β-Si3N4(0001) surface with 6.0 NH2 and 6.0 NH groups per nm², C atom (in C4H10O2Sb; bonded to 3 H and C; one of 2 alike) of the adsorbed product of the step N-H* + Sb(OEt)3 → N-Sb(OEt)2* + EtOH, adsorbate coverage of 0.67 per nm² by r2SCAN on r2SCAN+rVV10 geometries (remark: the product may have lower forms) → ground-state partial charge on C from Bader analysis 0.01 e, highest minus lowest initial-state C 1s core-level shift (CLS) among like atoms 0.10 eV
4H-SiC, oxygen–aluminum defect pair (O_C–Al_Si), 4H, q = +1, Si site (4 × C at 1.88–1.89 Å) + C site (4 × Si at 1.88–1.90 Å) by r2SCAN meta-GGA → average Bader charge of 2 C atoms 2.4 Å from the defect center -2.78 e, C Bader charge (one atom, 2.5 Å from the defect center) -2.79 e, average Bader charge of 3 Si atoms 2.5 Å from the defect center 2.76 e, C Bader charge (one atom, 2.9 Å from the defect center) -2.72 e, average Bader charge of 2 C atoms 3.2 Å from the defect center -2.72 e, average Bader charge of 2 C atoms 3.7 Å from the defect center -2.73 e
hydroxylated α-Al2O3(0001) slab carrying 15.3 bridging OH groups per square nanometer of surface, C atom (in a molecule with no bond to the surface; bonded to 3 C and Ru; one of 2 alike) of intact adsorbed tricarbonyl(2,3-dimethylbutadiene)ruthenium, adsorbate coverage of 0.73 per nm² by r2SCAN on r2SCAN+rVV10 geometries → ground-state partial charge on C from Bader analysis -0.12 e, Bader charge of C with the core hole (hole charge included) -1.19 e, adsorbate Bader electron gain in the core-hole state (overstates charge transfer) 0.06
amorphous SiO2 with 2.1 OSiMe3 and 2.1 OH per nm², C atom (in C2HF3O2; bonded to 3 F and C) of reacted CF3COOH (turned into C3H4F3O2 (with CH3 from the slab, on Si)), coverage 0.69 per nm² by r2SCAN on r2SCAN+rVV10 geometries (remark: one small patch, and a learned potential made the glass; the surface is metastable, as it has a lower form; other products may be lower) → ground-state partial charge on C from Bader analysis 1.83 e, Bader charge of C with the core hole (hole charge included) 0.90 e, adsorbate Bader electron gain in the core-hole state (overstates charge transfer) 0.23
fluorinated monoclinic HfO2(001), with 7.6 bridging F per nm², C atom (in C5HF6O2; bonded to H and 2 C) of reacted hexafluoroacetylacetone (enol) (split into C5HF6O2 (on Hf) and H (on O)), coverage 0.95 per nm² by r2SCAN on r2SCAN+rVV10 geometries (remark: one of several forms of this termination; the surface is metastable, as it has a lower form; other products may be lower) → ground-state partial charge on C from Bader analysis 0.12 e, Bader charge of C with the core hole (hole charge included) -1.21 e, adsorbate Bader electron gain in the core-hole state (overstates charge transfer) 0.15
hydroxylated monoclinic ZrO2 (-111) facet with 4.5 μ-OH groups per nm², C atom (bonded to 3 H and N; one of 3 alike) of intact adsorbed NMe3, adsorbate coverage of 0.75 per nm² by r2SCAN on r2SCAN+rVV10 geometries → ground-state partial charge on C from Bader analysis 0.27 e, Bader charge of C with the core hole (hole charge included) -0.79 e, adsorbate Bader electron gain in the core-hole state (overstates charge transfer) 0.11, highest minus lowest initial-state C 1s core-level shift (CLS) among like atoms 0.30 eV
clean GaAs(110) slab, C atom (bonded to 2 H, O and C; one of 4 alike) of intact adsorbed Si(OEt)4, adsorbate coverage of 0.74 per nm² by r2SCAN on r2SCAN+rVV10 geometries → ground-state partial charge on C from Bader analysis 0.42 e, highest minus lowest initial-state C 1s core-level shift (CLS) among like atoms 0.31 eV